PBEsol+D3(BJ) run on LiO (space group #225) (remark: doubtful: it includes the strain energy of another functional's geometry) finished: E − E(P63/mmc) = 522.1 meV/atom
MACE-MPA-0 (machine-learned potential) run on 1T-NbS₂ (remark: doubtful: it includes the strain energy of another functional's geometry) finished: E − E(P63/mmc) = 25.31 meV/atom
WC run on PdTe (space group #216) (remark: doubtful: it includes the strain energy of another functional's geometry) finished: E − E(P63/mmc) = 271.6 meV/atom
LDA run on L12 TiNi3 (space group Pm-3m) (remark: doubtful: it includes the strain energy of another functional's geometry) finished: E − E(P63/mmc) = 18.37 meV/atom
LDA run on BaSn (space group #166) (remark: doubtful: it includes the strain energy of another functional's geometry) finished: E − E(P63/mmc) = 190.2 meV/atom
RPA@r2SCAN run on MoN (space group Pnma) finished: E − E(P63/mmc) = -22.42 meV/atom
MACE-MPA-0 (machine-learned potential) run on Cu₂In (space group #12) (remark: doubtful: it relaxed to a cell whose proportions differ from the given one's by over 8%) finished: E − E(P63/mmc) = -24.76 meV/atom
LDA run on hexagonal CaH₂, started as Cmcm finished: E − E(P63/mmc) = 0.00 meV/atom, median optical transition energy E_med = 4.845 eV
AM05 run on Y₂TeS (space group #160) (remark: doubtful: it includes the strain energy of another functional's geometry) finished: E − E(P63/mmc) = 15.83 meV/atom
rev-vdW-DF2 run on Re₂GaC (space group #12) (remark: doubtful: it includes the strain energy of another functional's geometry) finished: E − E(P63/mmc) = -16.60 meV/atom